| Formula | Space group | Functional | Remark | Bulk over shear modulus | Longitudinal sound speed [km/s] | Transverse sound speed [km/s] | Mean sound speed [km/s] | Debye temperature [K] | Minimum lattice thermal conductivity [W/(m K)] |
|---|---|---|---|---|---|---|---|---|---|
| Rb3ZnBr5 | Pnma | r2SCAN+rVV10 | - | 1.99 | 2.63 | 1.44 | 1.61 | 147 | 0.29 |
| LaY3Mg4 | P4/mmm | DFT-r2SCAN | metallic, and in good metals electrons carry most of the heat | 1.93 | 4.30 | 2.38 | 2.65 | 258 | 0.54 |
| Mg3In2Ga2 | P-1 | DFT-r2SCAN | metallic, and in good metals electrons carry most of the heat | 2.80 | 3.74 | 1.84 | 2.07 | 221 | 0.53 |
| LiBeP | P4/nmm | DFT-r2SCAN | - | 1.40 | 7.95 | 4.81 | 5.32 | 673 | 1.8 |
| Sc4C2Se | Cmcm | DFT-r2SCAN | metallic, and in good metals electrons carry most of the heat | 1.48 | 7.27 | 4.34 | 4.80 | 566 | 1.4 |
| AuSbTe2 | R-3m | r2SCAN+rVV10 | metallic, and in good metals electrons carry most of the heat | 2.97 | 3.42 | 1.65 | 1.85 | 184 | 0.42 |
| Bi3InSe6 | P2_1/m | r2SCAN+rVV10 | - | 1.58 | 2.81 | 1.64 | 1.82 | 178 | 0.36 |
| Ca2LaIn3 | Cmmm | DFT-r2SCAN | metallic, and in good metals electrons carry most of the heat | 1.81 | 3.72 | 2.10 | 2.33 | 225 | 0.46 |